{"compound": "Al(Me-amd)Cl adsorbed on Al-terminated θ-CuAl2(001)", "system": "Me-amd: N,N'-dimethylacetamidinate", "method": "rev-vdW-DF2", "C–C bond distance in the adsorbate [angstrom]": 1.52, "Al–Cl bond length in the adsorbate [angstrom]": 2.15}
{"compound": "Al(Me-amd)Cl adsorbed on Al/Sc-terminated Al3Sc(111)", "system": "Me-amd: N,N'-dimethylacetamidinate", "method": "rev-vdW-DF2", "C–C bond distance in the adsorbate [angstrom]": 1.49, "Al–Cl bond length in the adsorbate [angstrom]": 2.24}
{"compound": "C₆H₆ adsorbed on the Si-terminated (10-11) surface of hexagonal MoSi₂", "method": "rev-vdW-DF2", "C–C bond distance in the adsorbate [angstrom]": 1.40}
{"compound": "CH3CH2CH3 adsorbed on Si-terminated CoSi2(111)", "method": "rev-vdW-DF2", "C–C bond distance in the adsorbate [angstrom]": 1.53}
{"compound": "CH3CH2CH3 adsorbed on Si-terminated NbSi2(10-12)", "method": "rev-vdW-DF2", "C–C bond distance in the adsorbate [angstrom]": 1.53}
{"compound": "Ti(C₂H₅)Cl₃ adsorbate on γ-phase TiAl(110) with Al termination", "method": "rev-vdW-DF2", "C–C bond distance in the adsorbate [angstrom]": 1.54, "longest titanium-chlorine bond length in the adsorbate [angstrom]": 2.48}
{"compound": "CH₃CH₂CH₃* on Si-terminated t-WSi₂(112)", "method": "rev-vdW-DF2", "C–C bond distance in the adsorbate [angstrom]": 1.53}
{"compound": "CH3CH2CH2CH3 adsorbed on Si-terminated ZrSi2(021) (axes c < a < b)", "method": "rev-vdW-DF2", "C–C bond distance in the adsorbate [angstrom]": 1.53}